Relaxed structures from a DFT study of these cases:
- the Σ13 (320)[001] symmetric tilt grain boundary in fcc Cu; pulled along its normal at 0 K with the lateral lattice held, 50-site bicrystal 3.6 Å across at its narrowest with boundaries 13 Å apart
- a perfect crystal of fcc Cu; pulled normal to (320) at 0 K with the lateral lattice held and no shear, in its smallest cell

They can include metastable forms, forms that only their symmetry keeps from distorting, and reference structures, such as a clean host or a free molecule. Many lattices were held, and may come from another functional. Learned potentials proposed many of the starting structures, and made any amorphous part.

A periodic cell (50 Cu atoms), relaxed in RPBE with the lattice held, which leaves a tensile stress of 4.1 GPa along z:
50
Lattice="3.6801 0 0 1.84 6.6343 0 0 0 26.7589" pbc="T T T"
Cu 1.835 2.541 0
Cu 3.675 6.406 0.002
Cu 1.836 5.018 1.195
Cu 3.674 0.991 1.355
Cu 3.675 3.481 1.909
Cu 3.676 6.087 2.59
Cu 1.835 2.012 2.925
Cu 1.836 4.532 3.634
Cu 3.676 0.498 4.059
Cu 3.676 3.024 4.575
Cu 3.676 5.593 5.163
Cu 1.837 1.522 5.609
Cu 1.837 4.066 6.193
Cu 5.517 6.63 6.692
Cu 3.677 2.56 7.191
Cu 3.677 5.104 7.775
Cu 1.838 1.034 8.222
Cu 1.838 3.602 8.808
Cu 1.838 6.128 9.325
Cu 3.678 2.095 9.75
Cu 3.679 4.614 10.46
Cu 1.838 0.539 10.794
Cu 1.839 3.146 11.476
Cu 1.84 5.635 12.029
Cu 3.679 1.608 12.189
Cu 1.839 0.221 13.382
Cu 3.679 4.088 13.38
Cu 3.678 1.609 14.575
Cu 1.839 5.635 14.736
Cu 1.838 3.146 15.29
Cu 1.838 0.54 15.97
Cu 3.678 4.614 16.305
Cu 3.677 2.095 17.015
Cu 1.837 6.13 17.439
Cu 1.837 3.604 17.955
Cu 1.837 1.035 18.543
Cu 3.676 5.105 18.989
Cu 3.676 2.561 19.573
Cu 5.516 6.631 20.072
Cu 1.836 4.068 20.571
Cu 1.836 1.524 21.156
Cu 3.676 5.595 21.6
Cu 3.675 3.026 22.19
Cu 3.676 0.5 22.705
Cu 1.835 4.535 23.129
Cu 1.836 2.015 23.84
Cu 3.676 6.09 24.172
Cu 3.676 3.483 24.855
Cu 3.674 0.994 25.408
Cu 1.836 5.022 25.567

A periodic cell (50 Cu atoms), relaxed in RPBE with the lattice held, which leaves a tensile stress of 7.5 GPa along z:
50
Lattice="3.6801 0 0 1.84 6.6343 0 0 0 27.5383" pbc="T T T"
Cu 3.679 6.385 -0.001
Cu 1.839 4.982 1.218
Cu 3.679 0.968 1.399
Cu 3.678 3.453 2.023
Cu 3.679 6.064 2.653
Cu 1.839 1.98 3.048
Cu 1.839 4.517 3.726
Cu 3.679 0.477 4.188
Cu 3.679 3.009 4.729
Cu 3.679 5.584 5.298
Cu 1.84 1.511 5.792
Cu 1.84 4.064 6.359
Cu 1.84 6.629 6.884
Cu 3.68 2.559 7.41
Cu 3.68 5.113 7.977
Cu 1.84 1.04 8.469
Cu 1.84 3.614 9.038
Cu 1.841 6.146 9.581
Cu 3.681 2.106 10.041
Cu 3.681 4.643 10.721
Cu 1.841 0.559 11.114
Cu 1.841 3.171 11.746
Cu 1.842 5.657 12.368
Cu 3.682 1.642 12.55
Cu 1.842 0.24 13.769
Cu 3.681 4.108 13.763
Cu 3.682 1.643 14.987
Cu 1.843 5.656 15.169
Cu 1.842 3.173 15.793
Cu 1.842 0.559 16.423
Cu 3.682 4.645 16.818
Cu 3.682 2.107 17.496
Cu 1.842 6.147 17.957
Cu 1.841 3.615 18.499
Cu 1.842 1.04 19.068
Cu 3.681 5.114 19.561
Cu 3.681 2.56 20.128
Cu 1.841 6.63 20.654
Cu 1.841 4.065 21.179
Cu 1.841 1.512 21.746
Cu 3.68 5.585 22.238
Cu 3.68 3.01 22.809
Cu 3.68 0.478 23.349
Cu 1.84 4.519 23.811
Cu 1.839 1.981 24.49
Cu 3.68 6.066 24.883
Cu 3.679 3.453 25.515
Cu 3.678 0.969 26.137
Cu 1.839 4.983 26.319
Cu 1.843 2.517 27.534

A periodic cell (50 Cu atoms), relaxed in RPBE with the lattice held, which leaves a tensile stress of 10.3 GPa along z:
50
Lattice="3.6801 0 0 1.84 6.6343 0 0 0 28.3177" pbc="T T T"
Cu 1.844 2.506 0.013
Cu 3.679 6.386 -0.001
Cu 1.839 4.968 1.245
Cu 3.678 0.964 1.453
Cu 3.678 3.444 2.136
Cu 3.678 6.059 2.723
Cu 1.838 1.966 3.177
Cu 1.838 4.516 3.824
Cu 3.678 0.469 4.323
Cu 3.679 3.007 4.882
Cu 3.678 5.583 5.441
Cu 1.839 1.508 5.973
Cu 1.839 4.066 6.531
Cu 1.839 6.631 7.078
Cu 3.679 2.561 7.626
Cu 3.679 5.118 8.184
Cu 1.84 1.044 8.716
Cu 1.84 3.62 9.277
Cu 1.84 6.158 9.836
Cu 3.68 2.11 10.333
Cu 3.68 4.661 10.981
Cu 1.84 0.569 11.435
Cu 1.84 3.183 12.023
Cu 1.841 5.665 12.704
Cu 3.68 1.661 12.913
Cu 3.677 4.123 14.144
Cu 1.84 0.242 14.157
Cu 3.681 1.661 15.403
Cu 1.842 5.662 15.608
Cu 1.842 3.182 16.297
Cu 1.842 0.567 16.88
Cu 3.681 4.663 17.338
Cu 3.681 2.111 17.982
Cu 1.841 6.159 18.48
Cu 1.841 3.621 19.04
Cu 1.841 1.045 19.6
Cu 3.68 5.12 20.132
Cu 3.68 2.563 20.69
Cu 1.84 6.632 21.238
Cu 1.84 4.069 21.784
Cu 1.84 1.51 22.342
Cu 3.679 5.585 22.875
Cu 3.679 3.01 23.433
Cu 3.679 0.471 23.994
Cu 1.839 4.519 24.491
Cu 1.839 1.967 25.137
Cu 3.68 6.062 25.595
Cu 3.679 3.447 26.178
Cu 3.679 0.966 26.867
Cu 1.839 4.967 27.072

A periodic cell (50 Cu atoms), relaxed in RPBE with the lattice held, which leaves a tensile stress of 12.6 GPa along z:
50
Lattice="3.6801 0 0 1.84 6.6343 0 0 0 29.0971" pbc="T T T"
Cu 1.834 4.963 1.27
Cu 3.674 0.969 1.503
Cu 3.674 3.449 2.245
Cu 3.674 6.064 2.789
Cu 1.834 1.961 3.302
Cu 1.834 4.526 3.923
Cu 3.674 0.467 4.455
Cu 3.675 3.013 5.026
Cu 3.675 5.586 5.587
Cu 1.836 1.511 6.147
Cu 1.835 4.069 6.706
Cu 3.676 0.001 7.272
Cu 3.674 2.562 7.837
Cu 3.676 5.122 8.395
Cu 1.835 1.048 8.955
Cu 1.836 3.621 9.516
Cu 1.836 6.167 10.087
Cu 3.676 2.109 10.62
Cu 3.676 4.673 11.241
Cu 1.836 0.571 11.752
Cu 1.836 3.185 12.301
Cu 1.837 5.665 13.036
Cu 3.676 1.669 13.274
Cu 1.836 0.233 14.546
Cu 3.682 4.134 14.533
Cu 3.677 1.67 15.817
Cu 1.837 5.663 16.053
Cu 1.837 3.184 16.795
Cu 1.837 0.569 17.338
Cu 3.677 4.672 17.853
Cu 3.676 2.107 18.471
Cu 1.837 6.165 19.005
Cu 1.837 3.62 19.576
Cu 1.837 1.047 20.136
Cu 3.676 5.123 20.698
Cu 3.676 2.562 21.254
Cu 3.676 -0.001 21.821
Cu 1.836 4.069 22.387
Cu 1.836 1.511 22.943
Cu 3.675 5.586 23.504
Cu 3.676 3.011 24.066
Cu 3.674 0.468 24.638
Cu 1.835 4.523 25.171
Cu 1.834 1.962 25.792
Cu 3.675 6.062 26.3
Cu 3.673 3.448 26.852
Cu 3.674 0.968 27.585
Cu 1.834 4.965 27.821
Cu 1.844 2.5 29.078
Cu 3.675 6.399 29.094

A periodic cell (50 Cu atoms), relaxed in RPBE with the lattice held, which leaves a tensile stress of 13.5 GPa along z:
50
Lattice="3.6801 0 0 1.84 6.6343 0 0 0 29.4868" pbc="T T T"
Cu 1.838 2.491 -0.001
Cu 3.678 6.403 -0.002
Cu 1.838 4.961 1.286
Cu 3.677 0.97 1.535
Cu 3.678 3.449 2.305
Cu 3.678 6.064 2.829
Cu 1.838 1.957 3.37
Cu 1.837 4.527 3.976
Cu 3.678 0.464 4.525
Cu 3.678 3.012 5.102
Cu 3.678 5.584 5.665
Cu 1.839 1.508 6.238
Cu 1.839 4.068 6.797
Cu 5.519 6.631 7.37
Cu 3.679 2.56 7.944
Cu 3.679 5.12 8.503
Cu 1.839 1.044 9.077
Cu 1.839 3.617 9.64
Cu 1.84 6.165 10.217
Cu 3.679 2.102 10.765
Cu 3.679 4.672 11.37
Cu 1.839 0.566 11.913
Cu 1.838 3.181 12.435
Cu 1.84 5.661 13.205
Cu 3.68 1.671 13.455
Cu 1.84 0.229 14.742
Cu 3.687 4.14 14.742
Cu 3.68 1.672 16.029
Cu 1.84 5.663 16.281
Cu 1.838 3.183 17.048
Cu 1.839 0.568 17.571
Cu 3.679 4.674 18.115
Cu 3.679 2.105 18.719
Cu 1.84 6.168 19.268
Cu 1.839 3.62 19.844
Cu 1.839 1.048 20.408
Cu 3.679 5.124 20.98
Cu 3.679 2.564 21.542
Cu 3.678 0.001 22.114
Cu 1.838 4.072 22.687
Cu 1.838 1.512 23.248
Cu 3.677 5.588 23.818
Cu 3.678 3.015 24.382
Cu 3.677 0.468 24.96
Cu 1.837 4.53 25.508
Cu 1.838 1.961 26.112
Cu 3.677 6.067 26.657
Cu 3.677 3.452 27.178
Cu 3.678 0.971 27.948
Cu 1.837 4.961 28.198

A periodic cell (50 Cu atoms), relaxed in RPBE with the lattice held, which leaves a tensile stress of 13.9 GPa along z:
50
Lattice="3.6801 0 0 1.84 6.6343 0 0 0 29.6816" pbc="T T T"
Cu 1.844 2.493 0.011
Cu 3.679 6.411 0.002
Cu 1.838 4.965 1.295
Cu 3.678 0.975 1.556
Cu 3.678 3.458 2.335
Cu 3.678 6.071 2.848
Cu 1.838 1.962 3.403
Cu 1.838 4.535 4.004
Cu 3.678 0.471 4.562
Cu 3.679 3.019 5.139
Cu 3.678 5.591 5.706
Cu 1.838 1.516 6.283
Cu 1.838 4.076 6.844
Cu 3.678 0.005 7.421
Cu 3.678 2.567 7.997
Cu 3.678 5.126 8.559
Cu 1.839 1.051 9.136
Cu 1.839 3.622 9.703
Cu 1.838 6.171 10.279
Cu 3.679 2.105 10.837
Cu 3.68 4.678 11.437
Cu 1.839 0.569 11.996
Cu 1.84 3.183 12.503
Cu 1.839 5.663 13.29
Cu 3.679 1.675 13.547
Cu 1.838 0.229 14.841
Cu 3.663 4.147 14.851
Cu 3.678 1.674 16.136
Cu 1.838 5.663 16.395
Cu 1.84 3.181 17.174
Cu 1.839 0.568 17.689
Cu 3.679 4.675 18.244
Cu 3.679 2.103 18.845
Cu 1.839 6.169 19.403
Cu 1.839 3.62 19.98
Cu 1.839 1.049 20.548
Cu 3.679 5.125 21.124
Cu 3.679 2.565 21.685
Cu 3.679 0.002 22.263
Cu 1.839 4.074 22.838
Cu 1.839 1.513 23.401
Cu 3.679 5.589 23.976
Cu 3.678 3.019 24.543
Cu 3.679 0.469 25.121
Cu 1.839 4.534 25.678
Cu 1.838 1.961 26.277
Cu 3.678 6.07 26.835
Cu 3.678 3.456 27.345
Cu 3.677 0.975 28.129
Cu 1.839 4.965 28.388

A periodic cell (1 Cu atom), relaxed in r2SCAN with the lattice held, which leaves a tensile stress of 0.8 GPa along z:
1
Lattice="1.7914 -1.4905 0.9937 1.7914 0.9937 1.4905 -1.7914 -1.4905 0.9937" pbc="T T T"
Cu 0 0 0

A periodic cell (1 Cu atom), relaxed in r2SCAN with the lattice held, which leaves a tensile stress of 7.1 GPa along z:
1
Lattice="1.7914 -1.4905 1.0235 1.7914 0.9937 1.5353 -1.7914 -1.4905 1.0235" pbc="T T T"
Cu 0 0 0

A periodic cell (1 Cu atom), relaxed in r2SCAN with the lattice held, which leaves a tensile stress of 11.8 GPa along z:
1
Lattice="1.7914 -1.4905 1.0533 1.7914 0.9937 1.58 -1.7914 -1.4905 1.0533" pbc="T T T"
Cu 0 0 0

A periodic cell (1 Cu atom), relaxed in r2SCAN with the lattice held, which leaves a tensile stress of 15.4 GPa along z:
1
Lattice="1.7914 -1.4905 1.0831 1.7914 0.9937 1.6247 -1.7914 -1.4905 1.0831" pbc="T T T"
Cu 0 0 0

A periodic cell (1 Cu atom), relaxed in r2SCAN with the lattice held, which leaves a tensile stress of 17.9 GPa along z:
1
Lattice="1.7914 -1.4905 1.1129 1.7914 0.9937 1.6694 -1.7914 -1.4905 1.1129" pbc="T T T"
Cu 0 0 0

A periodic cell (1 Cu atom), relaxed in r2SCAN with the lattice held, which leaves a tensile stress of 19.5 GPa along z:
1
Lattice="1.7914 -1.4905 1.1427 1.7914 0.9937 1.7141 -1.7914 -1.4905 1.1427" pbc="T T T"
Cu 0 0 0

A periodic cell (1 Cu atom), relaxed in r2SCAN with the lattice held, which leaves a tensile stress of 20.7 GPa along z:
1
Lattice="1.7914 -1.4905 1.1726 1.7914 0.9937 1.7588 -1.7914 -1.4905 1.1726" pbc="T T T"
Cu 0 0 0

A periodic cell (1 Cu atom), relaxed in r2SCAN with the lattice held, which leaves a tensile stress of 21.7 GPa along z:
1
Lattice="1.7914 -1.4905 1.2024 1.7914 0.9937 1.8036 -1.7914 -1.4905 1.2024" pbc="T T T"
Cu 0 0 0

A periodic cell (1 Cu atom), relaxed in r2SCAN with the lattice held, which leaves a tensile stress of 22.3 GPa along z:
1
Lattice="1.7914 -1.4905 1.2322 1.7914 0.9937 1.8483 -1.7914 -1.4905 1.2322" pbc="T T T"
Cu 0 0 0

A periodic cell (1 Cu atom), relaxed in r2SCAN with the lattice held, which leaves a tensile stress of 22.5 GPa along z:
1
Lattice="1.7914 -1.4905 1.262 1.7914 0.9937 1.893 -1.7914 -1.4905 1.262" pbc="T T T"
Cu 0 0 0

A periodic cell (1 Cu atom), relaxed in r2SCAN with the lattice held, which leaves a tensile stress of 22.7 GPa along z:
1
Lattice="1.7914 -1.4905 1.2918 1.7914 0.9937 1.9377 -1.7914 -1.4905 1.2918" pbc="T T T"
Cu 0 0 0

A periodic cell (1 Cu atom), relaxed in r2SCAN with the lattice held, which leaves a tensile stress of 22.8 GPa along z:
1
Lattice="1.7914 -1.4905 1.3216 1.7914 0.9937 1.9824 -1.7914 -1.4905 1.3216" pbc="T T T"
Cu 0 0 0

A periodic cell (1 Cu atom), relaxed in r2SCAN with the lattice held, which leaves a tensile stress of 22.8 GPa along z:
1
Lattice="1.7914 -1.4905 1.3514 1.7914 0.9937 2.0271 -1.7914 -1.4905 1.3514" pbc="T T T"
Cu 0 0 0

A periodic cell (1 Cu atom), relaxed in r2SCAN with the lattice held, which leaves a tensile stress of 22.6 GPa along z:
1
Lattice="1.7914 -1.4905 1.3812 1.7914 0.9937 2.0718 -1.7914 -1.4905 1.3812" pbc="T T T"
Cu 0 0 0

A periodic cell (1 Cu atom), relaxed in r2SCAN with the lattice held, which leaves a tensile stress of 22.5 GPa along z:
1
Lattice="1.7914 -1.4905 1.411 1.7914 0.9937 2.1166 -1.7914 -1.4905 1.411" pbc="T T T"
Cu 0 0 0

A periodic cell (1 Cu atom), relaxed in r2SCAN with the lattice held, which leaves a tensile stress of 22.4 GPa along z:
1
Lattice="1.7914 -1.4905 1.4409 1.7914 0.9937 2.1613 -1.7914 -1.4905 1.4409" pbc="T T T"
Cu 0 0 0

A periodic cell (1 Cu atom), relaxed in r2SCAN with the lattice held, which leaves a tensile stress of 22.7 GPa along z:
1
Lattice="1.7914 -1.4905 1.3589 1.7914 0.9937 2.0383 -1.7914 -1.4905 1.3589" pbc="T T T"
Cu 0 0 0

A periodic cell (1 Cu atom), relaxed in PBEsol with the lattice held, which leaves a tensile stress of 0.8 GPa along z:
1
Lattice="1.7846 -1.4849 0.9899 1.7846 0.9899 1.4849 -1.7846 -1.4849 0.9899" pbc="T T T"
Cu 0 0 0

A periodic cell (1 Cu atom), relaxed in PBEsol with the lattice held, which leaves a tensile stress of 7.2 GPa along z:
1
Lattice="1.7846 -1.4849 1.0196 1.7846 0.9899 1.5294 -1.7846 -1.4849 1.0196" pbc="T T T"
Cu 0 0 0

A periodic cell (1 Cu atom), relaxed in PBEsol with the lattice held, which leaves a tensile stress of 12.1 GPa along z:
1
Lattice="1.7846 -1.4849 1.0493 1.7846 0.9899 1.574 -1.7846 -1.4849 1.0493" pbc="T T T"
Cu 0 0 0

A periodic cell (1 Cu atom), relaxed in PBEsol with the lattice held, which leaves a tensile stress of 15.8 GPa along z:
1
Lattice="1.7846 -1.4849 1.079 1.7846 0.9899 1.6185 -1.7846 -1.4849 1.079" pbc="T T T"
Cu 0 0 0

A periodic cell (1 Cu atom), relaxed in PBEsol with the lattice held, which leaves a tensile stress of 18.4 GPa along z:
1
Lattice="1.7846 -1.4849 1.1087 1.7846 0.9899 1.6631 -1.7846 -1.4849 1.1087" pbc="T T T"
Cu 0 0 0

A periodic cell (1 Cu atom), relaxed in PBEsol with the lattice held, which leaves a tensile stress of 20.0 GPa along z:
1
Lattice="1.7846 -1.4849 1.1384 1.7846 0.9899 1.7076 -1.7846 -1.4849 1.1384" pbc="T T T"
Cu 0 0 0

A periodic cell (1 Cu atom), relaxed in PBEsol with the lattice held, which leaves a tensile stress of 21.3 GPa along z:
1
Lattice="1.7846 -1.4849 1.1681 1.7846 0.9899 1.7522 -1.7846 -1.4849 1.1681" pbc="T T T"
Cu 0 0 0

A periodic cell (1 Cu atom), relaxed in PBEsol with the lattice held, which leaves a tensile stress of 22.3 GPa along z:
1
Lattice="1.7846 -1.4849 1.1978 1.7846 0.9899 1.7967 -1.7846 -1.4849 1.1978" pbc="T T T"
Cu 0 0 0

A periodic cell (1 Cu atom), relaxed in PBEsol with the lattice held, which leaves a tensile stress of 23.0 GPa along z:
1
Lattice="1.7846 -1.4849 1.2275 1.7846 0.9899 1.8413 -1.7846 -1.4849 1.2275" pbc="T T T"
Cu 0 0 0

A periodic cell (1 Cu atom), relaxed in PBEsol with the lattice held, which leaves a tensile stress of 23.3 GPa along z:
1
Lattice="1.7846 -1.4849 1.2572 1.7846 0.9899 1.8858 -1.7846 -1.4849 1.2572" pbc="T T T"
Cu 0 0 0

A periodic cell (1 Cu atom), relaxed in PBEsol with the lattice held, which leaves a tensile stress of 23.5 GPa along z:
1
Lattice="1.7846 -1.4849 1.2869 1.7846 0.9899 1.9304 -1.7846 -1.4849 1.2869" pbc="T T T"
Cu 0 0 0

A periodic cell (1 Cu atom), relaxed in PBEsol with the lattice held, which leaves a tensile stress of 23.7 GPa along z:
1
Lattice="1.7846 -1.4849 1.3166 1.7846 0.9899 1.9749 -1.7846 -1.4849 1.3166" pbc="T T T"
Cu 0 0 0

A periodic cell (1 Cu atom), relaxed in PBEsol with the lattice held, which leaves a tensile stress of 23.7 GPa along z:
1
Lattice="1.7846 -1.4849 1.376 1.7846 0.9899 2.064 -1.7846 -1.4849 1.376" pbc="T T T"
Cu 0 0 0

A periodic cell (1 Cu atom), relaxed in PBEsol with the lattice held, which leaves a tensile stress of 23.6 GPa along z:
1
Lattice="1.7846 -1.4849 1.4057 1.7846 0.9899 2.1085 -1.7846 -1.4849 1.4057" pbc="T T T"
Cu 0 0 0

A periodic cell (1 Cu atom), relaxed in PBEsol with the lattice held, which leaves a tensile stress of 23.5 GPa along z:
1
Lattice="1.7846 -1.4849 1.4354 1.7846 0.9899 2.1531 -1.7846 -1.4849 1.4354" pbc="T T T"
Cu 0 0 0

A periodic cell (1 Cu atom), relaxed in PBEsol with the lattice held, which leaves a tensile stress of 23.7 GPa along z:
1
Lattice="1.7846 -1.4849 1.3537 1.7846 0.9899 2.0306 -1.7846 -1.4849 1.3537" pbc="T T T"
Cu 0 0 0

A periodic cell (1 Cu atom), relaxed in RPBE with the lattice held, which leaves a tensile stress of 0.8 GPa along z:
1
Lattice="1.84 -1.531 1.0207 1.84 1.0207 1.531 -1.84 -1.531 1.0207" pbc="T T T"
Cu 0 0 0

A periodic cell (1 Cu atom), relaxed in RPBE with the lattice held, which leaves a tensile stress of 5.5 GPa along z:
1
Lattice="1.84 -1.531 1.0513 1.84 1.0207 1.5769 -1.84 -1.531 1.0513" pbc="T T T"
Cu 0 0 0

A periodic cell (1 Cu atom), relaxed in RPBE with the lattice held, which leaves a tensile stress of 9.1 GPa along z:
1
Lattice="1.84 -1.531 1.0819 1.84 1.0207 1.6229 -1.84 -1.531 1.0819" pbc="T T T"
Cu 0 0 0

A periodic cell (1 Cu atom), relaxed in RPBE with the lattice held, which leaves a tensile stress of 11.8 GPa along z:
1
Lattice="1.84 -1.531 1.1125 1.84 1.0207 1.6688 -1.84 -1.531 1.1125" pbc="T T T"
Cu 0 0 0

A periodic cell (1 Cu atom), relaxed in RPBE with the lattice held, which leaves a tensile stress of 13.6 GPa along z:
1
Lattice="1.84 -1.531 1.1431 1.84 1.0207 1.7147 -1.84 -1.531 1.1431" pbc="T T T"
Cu 0 0 0

A periodic cell (1 Cu atom), relaxed in RPBE with the lattice held, which leaves a tensile stress of 14.8 GPa along z:
1
Lattice="1.84 -1.531 1.1738 1.84 1.0207 1.7606 -1.84 -1.531 1.1738" pbc="T T T"
Cu 0 0 0

A periodic cell (1 Cu atom), relaxed in RPBE with the lattice held, which leaves a tensile stress of 15.8 GPa along z:
1
Lattice="1.84 -1.531 1.2044 1.84 1.0207 1.8066 -1.84 -1.531 1.2044" pbc="T T T"
Cu 0 0 0

A periodic cell (1 Cu atom), relaxed in RPBE with the lattice held, which leaves a tensile stress of 16.5 GPa along z:
1
Lattice="1.84 -1.531 1.235 1.84 1.0207 1.8525 -1.84 -1.531 1.235" pbc="T T T"
Cu 0 0 0

A periodic cell (1 Cu atom), relaxed in RPBE with the lattice held, which leaves a tensile stress of 16.9 GPa along z:
1
Lattice="1.84 -1.531 1.2656 1.84 1.0207 1.8984 -1.84 -1.531 1.2656" pbc="T T T"
Cu 0 0 0

A periodic cell (1 Cu atom), relaxed in RPBE with the lattice held, which leaves a tensile stress of 17.1 GPa along z:
1
Lattice="1.84 -1.531 1.2962 1.84 1.0207 1.9444 -1.84 -1.531 1.2962" pbc="T T T"
Cu 0 0 0

A periodic cell (1 Cu atom), relaxed in RPBE with the lattice held, which leaves a tensile stress of 17.3 GPa along z:
1
Lattice="1.84 -1.531 1.3269 1.84 1.0207 1.9903 -1.84 -1.531 1.3269" pbc="T T T"
Cu 0 0 0

A periodic cell (1 Cu atom), relaxed in RPBE with the lattice held, which leaves a tensile stress of 17.4 GPa along z:
1
Lattice="1.84 -1.531 1.3575 1.84 1.0207 2.0362 -1.84 -1.531 1.3575" pbc="T T T"
Cu 0 0 0

A periodic cell (1 Cu atom), relaxed in RPBE with the lattice held, which leaves a tensile stress of 17.3 GPa along z:
1
Lattice="1.84 -1.531 1.4187 1.84 1.0207 2.1281 -1.84 -1.531 1.4187" pbc="T T T"
Cu 0 0 0

A periodic cell (1 Cu atom), relaxed in RPBE with the lattice held, which leaves a tensile stress of 17.2 GPa along z:
1
Lattice="1.84 -1.531 1.4493 1.84 1.0207 2.174 -1.84 -1.531 1.4493" pbc="T T T"
Cu 0 0 0

A periodic cell (1 Cu atom), relaxed in RPBE with the lattice held, which leaves a tensile stress of 17.1 GPa along z:
1
Lattice="1.84 -1.531 1.48 1.84 1.0207 2.2199 -1.84 -1.531 1.48" pbc="T T T"
Cu 0 0 0

A periodic cell (1 Cu atom), relaxed in RPBE with the lattice held, which leaves a tensile stress of 17.3 GPa along z:
1
Lattice="1.84 -1.531 1.3958 1.84 1.0207 2.0936 -1.84 -1.531 1.3958" pbc="T T T"
Cu 0 0 0
